First-principles data

compound & case & method & remark & result \\
\hline
amorphous Si2N2O with 1.7 NH2, 3.4 OH and 3.4 NH per nm² & etch step (*NH)2(*O)SiF + HF(g) + H2O(g) → (*NH)(*O)SiF2 + *NH2 + H2O(g) (HF breaking the Si-N back bond, with H2O as the proton's relay), at the Si that starts bonded to F at 1.59, O at 1.64, N at 1.69 and N at 1.71 Å, whose 1.71 Å bond breaks, 1.18 nm² cell & HSE06-D3(BJ)//r2SCAN+rVV10 & r2SCAN+rVV10 missed its lab check on barriers; its edge-sharing tetrahedra may be unusually reactive; one patch of a glass that a learned potential made; one site of one small amorphous model; the surface is metastable, as it has a lower form & activation barrier relative to the adsorbed reactants 0.93 eV; transition-state energy relative to the separated reactants -0.22 eV; ΔE‡_rev (adsorbed products → TS) 1.48 eV \\
amorphous HfO$_2$ with 6.7×10¹⁴ OH/cm² & reaction O-[C4H12NSi]* + Hf(OtBu)4 → O-Hf(OtBu)3* + [C4H12NSi]OtBu (Hf(OtBu)4 = tetrakis(tert-butoxo)hafnium) at a full inhibitor layer of bis(dimethylamino)dimethylsilane (bound by SiMe2(NMe2)2 + H* → SiC4H12N* + C2H7N; 1.7 per nm²), 1.19 nm² cell & HSE06-D3(BJ)//r2SCAN+rVV10 & not checked against measurements; crowded by its periodic images; from a constrained structure, not a true saddle; one patch of a glass that a learned potential made & activation energy from the adsorbed state 2.67 eV \\
OH-covered amorphous SiO$_2$ (4.1 nm⁻²) & etch step (*O)2SiF(OH) + HF(g) + HF(g) → (*O)SiF2(OH) + *OH + HF(g) (HF breaking the Si-O back bond, with a second HF as the proton's relay), at a site where one Si atom starts bonded to F at 1.59, O at 1.59, O at 1.61, O at 1.63 Å, 1.45 nm² cell & rev-vdW-DF2//r2SCAN+rVV10 & r2SCAN+rVV10 missed its lab check on barriers; one patch of a glass that a learned potential made; one site of one small amorphous model; the reference surface relaxed to a lower form; the surface is metastable, as it has a lower form & activation barrier relative to the adsorbed state 0.86 eV; transition-state energy relative to the separated reactants -0.22 eV; barrier for the reverse step, starting from the adsorbed products 0.66 eV \\
CaF$_2$(111) & ligand transfer F* + Si(CH3)4 → CH3* + SiF(CH3)3, which hands CH3 to a top Ca atom (originally bonded to 7 F), 1.52 nm² cell & RPBE//r2SCAN+rVV10 & r2SCAN+rVV10 missed its lab check on barriers; a lower path may exist & activation barrier relative to the adsorbed state 2.84 eV; transition-state energy relative to the separated reactants 3.07 eV; barrier for the reverse step, starting from the adsorbed products 1.03 eV; largest cumulative energy rise from any state to a later one on the reaction and desorption pathway 3.07 eV \\
β-Si$_3$N$_4$(0001) with mixed NH$_2$ (6.0 per nm²) and NH (6.0 per nm²) termination & reaction N-HfCl2(NH2)* + NH3 → N-HfCl(NH2)2* + HCl (co-reactant's ligand exchange; following N-H* + HfCl4 → N-HfCl3* + HCl and then N-HfCl3* + NH3 → N-HfCl2(NH2)* + HCl; the grafted Hf is bonded to one N and three NH2 of the surface), 1.50 nm² cell & rev-vdW-DF2//r2SCAN+rVV10 & r2SCAN+rVV10 missed its lab check on barriers & activation barrier relative to an intermediate 1.13 eV; transition-state energy relative to the separated reactants 0.48 eV; ΔE‡_rev (adsorbed products) 0.89 eV; max(E$_j$ − E$_i$) over all states i and later states j of the reaction path, including the desorbed state 1.91 eV \\
amorphous silicon oxycarbide with 9% C and no H (modelled as Si42C10O64) & reaction Si-C + H2 → Si-H + H-C of one molecule with one Si-C bond, at the bond with the lowest transition state found & r2SCAN on r2SCAN+rVV10 geometries & barely checked against measurements; the glass is a bond-switching model; probably about 0.2 eV too low, to judge by coupled cluster on molecules & E$_{TS}$ − E(lowest state of the molecule beside the bond) 1.58 eV \\
vitreous Al$_2$O$_3$ & reaction Al-O + NH3 → Al-NH2 + H-O of one molecule with one Al-O bond, at one 1.83 Å bond picked for a low transition state, with the attacked Al bonded to 5 O, and the leaving O to 3 Al at angles of 118° and 148° to the bond & r2SCAN+rVV10 & barely checked against measurements; a learned potential made the glass; other bonds change too; probably about 0.2 eV too low, to judge by coupled cluster on molecules; the search is unsure in glasses with a metal & E$_{TS}$ − E(lowest state of the molecule beside the bond) 0.80 eV \\
bare Ru(0001) & reaction HfCl4 → HfCl3* + Cl*, 1.01 nm² cell & optB88-vdW//r2SCAN+rVV10 & r2SCAN+rVV10 missed its lab check on barriers; the saddle may be that of another motion & activation energy from the adsorbed state 0.13 eV; transition-state energy relative to the separated reactants -2.24 eV \\
θ-TaN(0001), with a full layer of NH in the places of the next N & reaction N-H* + HfCl4 → N-HfCl3* + HCl (first ligand exchange), 0.89 nm² cell & RPBE//r2SCAN+rVV10 & r2SCAN+rVV10 missed its lab check on barriers; its electronic state is in doubt & activation barrier relative to the adsorbed state 0.46 eV; transition-state energy relative to the separated reactants 1.08 eV; ΔE‡_rev (adsorbed products) 0.81 eV; max(E$_j$ − E$_i$) over all states i and later states j of the reaction path, including the desorbed state 1.08 eV \\
W(110) with a terrace F coverage of 0.9 nm⁻² & etch step *WO2 + *F → WO2F(g) (the W is an adatom, and takes F from the terrace), 1.13 nm² cell & rev-vdW-DF2//r2SCAN+rVV10 & not checked against measurements; a higher saddle may lie on the way & barrier height 0.85 eV; barrier for the reverse step, starting from the adsorbed products 1.01 eV \\
otherwise bare Si(001)-(2×1) & reaction Br* + H* → HBr(g) (recombinative desorption) at facing atoms of two dimer rows (Ge-Br and Ge-H), 2.36 nm² cell & rev-vdW-DF2//r2SCAN+rVV10 & r2SCAN+rVV10 missed its lab check on barriers; a bare dimer is flat rather than buckled in some state; a state with two lone dangling bonds may have a lower, spin-polarized form; no saddle was found & forward activation energy 1.48 eV \\
vicinal 4H-SiC(0001) surface with bilayer steps and H termination & reaction H* + H* → H2(g) (recombinative desorption) at two neighbouring atoms of a step's edge (C-H and C-H), 2.62 nm² cell & HSE06-D3(BJ)//r2SCAN+rVV10 & r2SCAN+rVV10 missed its lab check on barriers; a higher saddle may lie on the way; a spin crossing wasn't calculated; the saddle covers only part of the step & forward activation energy 4.75 eV \\
otherwise H-covered Si(001)-2×1 & reaction GeH3* + H* → GeH2* + H2(g) (elimination from an adsorbed fragment; the group's H leaves with the other site's H, and its Ge atom bonds to that site) at the two atoms of one dimer (Si-GeH3 and Si-H), 2.36 nm² cell & HSE06-D3(BJ)//r2SCAN+rVV10 with a CCSD(T) cluster correction & not checked against measurements; a lower path may exist; the saddle may be that of another motion & forward activation energy 2.96 eV; ΔE‡_rev (adsorbed products) 1.63 eV \\
bare (001) face of TiSi$_2$ in the C54 structure (Strukturbericht notation) & reaction Ru(dmbd)(CO)3 → C9H9O3Ru* + H* (by C-H scission; Ru(dmbd)(CO)3 = tricarbonyl(2,3-dimethylbutadiene)ruthenium), 1.57 nm² cell & rev-vdW-DF2//r2SCAN+rVV10 & r2SCAN+rVV10 missed its lab check on barriers; other bonds change too; the slab has a lower form & activation energy from the adsorbed state 1.09 eV; transition-state energy relative to the separated reactants -1.81 eV \\
Cu2O(100) with 5.6 bridging OH per nm² (a model of copper's native oxide) & reaction OH* + aniline → NHPh* + H2O, 1.43 nm² cell & optB88-vdW//r2SCAN+rVV10 & r2SCAN+rVV10 missed its lab check on barriers & activation energy from the adsorbed state 0.70 eV; transition-state energy relative to the separated reactants -0.21 eV \\
clean TiN(100) & reaction Mo(PhEt)2 → C16H19Mo* + H* (by C-H scission, on the surface's metal atoms; Mo(PhEt)2 = bis(ethylbenzene)molybdenum) at a full inhibitor layer of pyridine (bound by pyridine → C5H4N* + ½ H2; 4.5 per nm²), less one molecule per cell,, 1.78 nm² cell & r2SCAN+rVV10 & not checked against measurements; an unconfirmed saddle & activation energy from the adsorbed state 2.14 eV \\
pristine Mo(110) & reaction C4H11OSi* + H2 → SiMe3(OMe) + H* at a full inhibitor layer of methoxytrimethylsilane (bound by SiMe3(OMe) → SiC4H11O* + ½ H2; 2.6 per nm²), 1.54 nm² cell & RPBE//r2SCAN+rVV10 & r2SCAN+rVV10 missed its lab check on layers' densities and losses; a barrierless path may exist; a higher saddle may lie on the way; a lower path may exist; the adsorbed molecule has a nearly broken bond; the saddle covers only part of the step & activation energy from the adsorbed state 0.55 eV \\
bare rutile GeO2(110) & etch step *Ge + *OH + HF(g) → *Ge-F + H2O(g) (HF turning OH into H2O; once the site has reacted with 1 HF), 1.07 nm² cell & rev-vdW-DF2//r2SCAN+rVV10 & not checked against measurements; sensitive to the slab's thickness & activation barrier relative to the adsorbed state 0.11 eV; transition-state energy relative to the separated reactants -0.39 eV; barrier for the reverse step, starting from the adsorbed products 0.06 eV \\
α-AlF$_3$(01$\bar{1}$2) with an added AlF$_3$ monomer & ligand transfer F* + HCOOH → HCOO* + HF, which hands HCOO to the added Al atom (originally bonded to 5 F), 1.92 nm² cell & RPBE//r2SCAN+rVV10 & r2SCAN+rVV10 missed its lab check on barriers; a higher saddle may lie on the way; a lower path may exist; the barrier may be largely the molecule's release from another site & activation barrier relative to the adsorbed state 1.63 eV; transition-state energy relative to the separated reactants 0.49 eV; barrier for the reverse step, starting from the adsorbed products 0.71 eV \\
amorphous InGaZnO$_4$ with 6.9×10¹⁴ OH/cm² & reaction O-H* + HfCl4 → O-HfCl3* + HCl, 1.16 nm² cell & r2SCAN+rVV10 & this method missed its lab check on barriers; includes a rearrangement of the surface; one patch of a glass that a learned potential made; the adsorbed molecule has a nearly broken bond; the slab has a lower form & activation energy from the adsorbed state 1.51 eV \\
hydroxylated rutile SnO$_2$(110) (4.7 terminal OH nm⁻², 4.7 bridging OH nm⁻²) & reaction O-H* + ZnCl2 → O-ZnCl* + HCl (first ligand exchange), 1.29 nm² cell & RPBE//r2SCAN+rVV10 & r2SCAN+rVV10 missed its lab check on barriers; a higher saddle may lie on the way; sensitive to the slab's thickness & activation barrier relative to the adsorbed state 1.21 eV; transition-state energy relative to the separated reactants 0.82 eV; ΔE‡_rev (adsorbed products) 0.24 eV; max(E$_j$ − E$_i$) over all states i and later states j of the reaction path, including the desorbed state 1.21 eV \\
amorphous SiCN:H dielectric whose H atomic fraction is 39% (represented by Si$_{36}$N$_{22}$C$_{28}$H$_{54}$) & reaction Si-C + CH3OH → Si-OCH3 + H-C of one molecule with one Si-C bond, at the bond with the lowest transition state found & r2SCAN on r2SCAN+rVV10 geometries & barely checked against measurements; the glass is a bond-switching model; probably about 0.2 eV too low, to judge by coupled cluster on molecules & E$_{TS}$ − E(lowest state of the molecule beside the bond) 0.96 eV \\
amorphous Ta$_2$O$_5$ with 4.7×10¹⁴ OH/cm² & reaction Ru(chd)(CO)3 → Ru(chd)(CO)2* + CO (Ru(chd)(CO)3 = tricarbonyl(1,3-cyclohexadiene)ruthenium), 1.27 nm² cell & ωB97M-V//r2SCAN+rVV10 & r2SCAN+rVV10 missed its lab check on barriers; a lower path may exist; one patch of a glass that a learned potential made; the slab has a lower form & activation energy from the adsorbed state 1.62 eV; transition-state energy relative to the separated reactants 0.47 eV \\
amorphous MgAl2O4 & reaction Mg-O + H2O → Mg-OH + H-O of one molecule with one Mg-O bond, at one 2.05 Å bond picked as typical, with the attacked Mg bonded to 5 O, and the leaving O to 3 Al and 1 Mg at angles of 96°, 111° and 114° to the bond & rev-vdW-DF2 on r2SCAN+rVV10 geometries & barely checked against measurements; a learned potential made the glass; other bonds change too; probably about 0.2 eV too low, to judge by coupled cluster on molecules; the search is unsure in glasses with a metal; includes the molecule's move from another atom, where it may react more easily; next to no barrier is left with zero-point energy; the attacked bond doesn't fully break & E$_{TS}$ − E(lowest state of the molecule beside the bond) 0.01 eV \\